Task: estimate the rMS-RPBEl result for IrCo<sub>7</sub> in Fm-3m.
Answer: atomic volume 11.5 Å³ per atom

Task: estimate the r²SCAN result for BiIn in P4/mmm.
Answer: density of electronic states g(E) within roughly 0.2 eV on either side of the Fermi level 0.536 states/eV per atom and average v<sub>F</sub> 9.843 10⁵ m/s

Q: What does MS2 give for Ni<sub>2</sub>PbO<sub>4</sub> in Fd-3m?
A: The density of electronic states g(E) within roughly 0.4 eV on either side of the Fermi level is 0.238 states/eV per atom, the spin polarization P close to the Fermi level is 74.34 % and the maximum local spin moment is 1.619 Bohr magnetons.

Q: What does MVS give for YScC in P2/m (+2.4% uniaxial strain along [010])?
A: The density of electronic states g(E) within roughly 0.2 eV on either side of the Fermi level is 0.603 states/eV per atom.

Task: estimate the HSE result for PrSeF in P4/nmm (on the lattice of PrSF).
Answer: magnetic moment 0.67 μB/atom

Q: What does MACE-MPA-0+D3(BJ) (machine-learned potential) give for Be<sub>2</sub>Mg<sub>2</sub>OTe<sub>3</sub> in P-4m2?
A: The atomic volume is 20.8 Å³ per atom.

Q: What does GW (G₀W₀@r²SCAN) give for Pb<sub>2</sub>Cd<sub>2</sub>Se<sub>3</sub>Te in Pm?
A: The calculated E<sub>g</sub> (direct) is 1.886 eV.

Task: estimate the GGA-PBEsol result for BaSnF₆ in Fm3̄m, no. 225.
Answer: min. optical phonon freq. at Γ (imag. as negative) 13.25 1/cm, mean high-frequency relative permittivity 1.889, zero-frequency electronic refractive index (directional average) 1.375 and refractive index difference n<sub>e</sub> − n<sub>o</sub> 0.000